α-pentalithium aluminate, oxygen vacancy defect, on the 8c site with fractional coordinates (0.23, 0.24, 0.75); r2SCAN with HSE06 band edges (remark: further charges may be stable); number of unpaired electrons per defect of charge +2: 0.00; number of unpaired electrons per defect of charge +1: 1; number of unpaired electrons per defect of charge 0: 0.00
Ba4ZrO6 (barium zirconium oxide) (R-3c), (10-11) face, terminated by O over Zr, from the bulk band edges; HSE; ionisation energy: 5.79 eV
InGeSe (R-3m), selenium vacancy defect; r2SCAN+rVV10 with HSE06 band edges; (-/0) thermodynamic transition level above the valence band edge: 0.73 eV; (-/0) thermodynamic transition level below the conduction band edge: 0.02 eV
rutile tin dioxide, Ti_i diffusion, +3 charge state, unpaired electrons: 1; RPA+ on HSE06's orbitals (remark: At the lowest form or the saddle a carrier is only weakly bound, and spreads over much of the supercell; this method missed its lab check); ΔEm ([0 0 1] direction): 1.06 eV
Te2SeO7 (Pmn21), F on O's site, site 2a at 0 0.1 0.13, in equilibrium with the phases into which the crystal would decompose; r2SCAN+rVV10 with HSE06 band edges; formation energy (EF = Eg/2): 0.13 eV
olivine manganese(III) phosphate(0 1 0) surface, terminated by O over MnPO2; r2SCAN+U; surface energy: 0.38 J/m^2
YOF (P21/c), (111) surface, ending in F over O; r²SCAN; occupied surface-state energy relative to the VBM: 0.23 eV; surface LUMO depth below the bulk conduction band minimum: 0.36 eV; directionally averaged tensile surface stress: 2.0 N/m
olivine-type Ca2SiSe4, phosphorus incorporated on the silicon sublattice; DD-RSH-CAM; (0/+) thermodynamic transition level above the valence band edge: 2.71 eV; (0/+) thermodynamic transition level below the conduction band edge: 1.50 eV; (-/0) thermodynamic transition level above the valence band edge: 2.92 eV; (-/0) thermodynamic transition level below the conduction band edge: 1.29 eV